At the DFT (r2SCAN) level, the P_N defect in TaN (tantalum(III) nitride) (#194) (1-in-18 replacement) shows a unit cell dimension a of 2.979 Å, a c-axis length of 5.698 Å, an average distance from the impurity site to the 6 nearest atoms of 2.344 Å and a per-atom volume change ΔV/V_0 of 2.867 %.

According to EAM (force field), the Pt-Cu-Al compound PtCuAl3 (#156) (remark: doubtful: it relaxed to a cell whose proportions differ from the given one's by over 8%) has a volume per atom of 15.8 Å^3/atom.

At the DFT (LDA) level, Sb substituting for As (next to 1 Ga and 3 In) in In5GaN3As3 (P31m) (1 in 9) shows a unit cell dimension a of 6.490 Å, a c-axis length of 6.594 Å, an average distance from the impurity site to the 4 nearest atoms of 2.683 Å and a per-atom volume change ΔV/V_0 of 1.123 %.

At the DFT-PBEsol level, the (010) surface of Ba2LaNbO6 (C2/m) (9.1 Å film) shows a γ_surf of 1.14 J m-2.

At the HSE06@PBE level, Li2ReCl6 (R-3) shows a net spin moment of 0.33 μB/atom.

According to DFT-PBE, ZrSn2S4Se2 (#156) has a computed max. energy gap near E_F of 0.498 eV and a computed electronic gap between occupied and empty levels of 0.498 eV.

According to DFT-PBEsol, Fe3CoNi4 (Pm) has a heat of formation of 0.00 eV atom⁻¹.

At the DFT-PBE level, the (110) surface of L10 FePd (P4/mmm) (7.7 Å film) shows a work function φ of 4.54 eV.